DFT results

Formula, Space group, System, Method, Remark, Substitution energy [eV]
RhSi3As2, P1, "Fe substituting for Rh (site 2 of 2), 1 in 6", HSE, -, 2.75
La5Cu2Bi, #140, "point defect Sn(Bi), on 1 of 4 sublattice sites", HSE, -, 0.39
Y2Zn2In, P4/mbm, "La substituting for Y, 1 in 12", r²SCAN+D3(BJ), -, 0.39
TaSi4C5, #156, "point defect Bi(Ta), on 1 of 4 sublattice sites", SCAN, doubtful: it includes the strain energy of another functional's geometry, 4.47
Rb2SrCdAs2, #115, "point defect Li(Cd), on 1 of 4 sublattice sites", r²SCAN+D3(BJ), -, 0.58
AlB2-type YB2, #191, "point defect K(Y), on 1 of 8 sublattice sites", GGA-PBEsol, -, 5.45
K2HfPoO6, #225, "point defect Zr(Hf), on 1 of 4 sublattice sites", GGA-PBEsol, -, 0.08
In5Ga3TeSe7, #156, "point defect Hg(In) (site 5 of 5), on 1 of 15 sublattice sites", SevenNet-l3i5+D3(BJ) (machine-learned potential), -, 0.93
SnGe2As4, P-42m, "In substituting for Ge, 1 in 8", r²SCAN, doubtful, -0.05
Hf2N2O, P21/m, "Se substituting for N (4-fold site), 1 in 16", GGA-PBEsol, doubtful: two programs disagree under PBEsol, 2.17
La6CoZn2, #189, "point defect Cu(Zn), on 1 of 6 sublattice sites", r²SCAN, -, 0.46
delafossite ScCuO2, #166, "point defect Te(Cu), on 1 of 7 sublattice sites", SevenNet-0+D3(BJ) (machine-learned potential), -, 0.31
PbSi3, #115, "point defect Ga(Pb), on 1 of 8 sublattice sites", GGA-PBEsol, -, -0.81
Hf5RuZn4, #123, "point defect Ti(Hf) (site 1 of 3), on 1 of 20 sublattice sites", GGA-PBEsol, -, 0.04
W2NiB2, Immm, "C substituting for B, 1 in 14", PET-MAD-S 1.6 (machine-learned potential), -, 2.18
epsilon-GaSe, -, "point defect C(Se) (site 1 of 2), on 1 of 16 sublattice sites", HSE06+D3(BJ), doubtful: it includes the strain energy of another functional's geometry, 4.60
LuCo3B2, #191, "point defect Sc(Lu), on 1 of 6 sublattice sites", r²SCAN+SOC, -, -0.10
RhCu2In, #123, "point defect Ge(In), on 1 of 8 sublattice sites", BEEF-vdW, doubtful: it includes the strain energy of another functional's geometry, -0.07
MoMnGaC, #164, "point defect Ge(Ga), on 1 of 8 sublattice sites", PET-OMat-S (machine-learned potential), -, 0.18
V3Al2C, #213, "point defect Pb(Al), on 1 of 8 sublattice sites", MS-PBEl, -, 2.26
Ta5B2Si, Fmmm, "In substituting for Si, 1 in 4", MACE-MPA-0 (machine-learned potential), -, 3.85
zinc blende HgSe, #216, "point defect Zr(Hg), on 1 of 16 sublattice sites", MACE-MPA-0 (machine-learned potential), -, -1.55
HfTi3Al2, #164, "vanadium incorporated on the Hf sublattice, on 1 of 6 sublattice sites", N12, doubtful: it includes the strain energy of another functional's geometry, 0.61
L21 TiPd2Al, -, "point defect Sc(Ti), on 1 of 8 sublattice sites", LDA, doubtful: it includes the strain energy of another functional's geometry, -0.88